DFT results

Formula; Space group; Case; Method; Remark; Result
NaLuSe2; R-3m; (11-20) surface, 4.0 Å film; r2SCAN+SOC; -; EA 2.77 eV
monoclinic Zr₇C₃N₄; C2/m; neutral Zr vacancy (V(Zr)) (site 1 of 4), relative to the pure elements, supercell of 42 atoms; OFR2; doubtful: it includes the strain energy of another functional's geometry; E_f 5.96 eV
MnFe2Ni3; Amm2; (010) surface, 3.4 Å film; MEAM (force field); -; surface energy σ 2.02 J m-2
rhombohedral Fe₂O₃; R3̄c; -; r²SCAN; doubtful: the cells may be in different spin or electronic states, so their differences needn't come from the stated change; N(E) within ~0.4 eV of E_F 0.284 states/eV per atom
tetragonal Ir₉ZrHf₂; P4/mmm; -; HSEsol; -; N(E) within ~0.4 eV of E_F 0.498 states/eV per atom
rhombohedral InZr₂N; R3̄m; (112̄0) surface, film thickness 9.8 Å; HSE12s; -; E_vac − E_F 3.30 eV
tetragonal SnHgCu₂Te₄; I4̄2m; Au incorporated on the Sn sublattice (Au(Sn)), 1 out of 4; r²SCAN; -; substitution energy E_sub 1.00 eV
monoclinic Sn₃TiSAsSe₆; Cm; dopants far apart; PET-OMAD-S (machine-learned potential); doubtful: it includes the strain energy of another functional's geometry; pair interaction energy E_int (negative values indicate attraction) 0.034 eV
monoclinic VY₂O₅; C2/c; -; HSE; -; "theoretical widest gap in the density of states around E_F 2.777 eV; theoretical highest occupied to lowest unoccupied eigenvalue gap 2.777 eV; largest single-site spin moment (m_max) 0.769 Bohr magnetons"
tetragonal Mn₃Si; P4/mmm; -; GGA-PBEsol; -; "length of lattice vector a 3.941 Å; lattice constant c 2.743 Å"
tetragonal MgRb₂Cl₂Br₂; I4/mmm; -; GGA-PBEsol; -; "hole effective mass (harmonic mean over directions) 1.809 mₑ; VRH shear modulus G 9.79 GPa; Hill-averaged Young's modulus 25.43 GPa; c11 42.80 GPa; c12 13.33 GPa"
AlCu₈; -; (100) thin film, t_film ≈ 8 Å, surface ∥ parent {110}_cubic, outermost Cu → Co; r²SCAN; -; magnetization M 0.64 μB/atom
monoclinic Al₄Cu₃Ag₂Ti; Cm; (010) surface, film thickness 4.1 Å; WC; -; N(E) within ~0.2 eV of E_F 0.592 states/eV per atom
cubic CuMoZr₂; Fm3̄m; W incorporated on the Mo sublattice (W(Mo)), 1 out of 8; r²SCAN; -; N(E) within ~0.4 eV of E_F 0.691 states/eV per atom
tetragonal AgAuBaGe₂; I4̄m2; -; HSE; -; N(E) within ~0.2 eV of E_F 0.305 states/eV per atom
monoclinic LaK₃F₆; C2/m; (010) surface, film thickness 13.3 Å; r2SCAN+SOC; doubtful: it includes the strain energy of another functional's geometry; surface energy σ 0.25 J m-2
tetragonal AgSrTeF; P4/nmm; -; r2SCAN+SOC; -; mean atomic volume 22.7 Å³ per atom
orthorhombic SnPbS₂; Pmmn; (010) surface, film thickness 8.8 Å; r²SCAN; -; ionization potential (IP) 4.06 eV
rhombohedral ordered Mg₀.₂₅Cd₀.₇₅S₀.₅Se₀.₅; R3m; (112̄0) surface, film thickness 6.3 Å; AM05; doubtful: it includes the strain energy of another functional's geometry; surface energy σ 0.44 J m-2
rhombohedral ZnCuPdLa; R3m; neutral Cu-on-Pd antisite defect (Cu(Pd)), supercell of 32 atoms; N12; -; N(E) within ~0.4 eV of E_F 0.688 states/eV per atom
hexagonal CuNiLa₂Ge₂; P6̄m2; (112̄0) surface, film thickness 6.2 Å; HISS+SOC; doubtful: it includes the strain energy of another functional's geometry; surface energy σ 1.35 J m-2
4H-PbI₂; -; 2D sheet, number of layers: 4; rev-vdW-DF2; -; ionization potential (IP) 6.31 eV
monoclinic Zr₂HfO; C2; -; GGA-PBEsol; -; ΔH_f -1.48 eV/atom
trigonal Ga₂AlAg₃S₆; P31m; -; GGA-PBEsol; doubtful; hole effective mass (harmonic mean over directions) 0.550 mₑ